Within PBE, CrAsO4 (I-4) (on the lattice of AlAsO4) is found to have a Cr-site bond length averaged over the 4 nearest neighbours of 1.870 angstrom.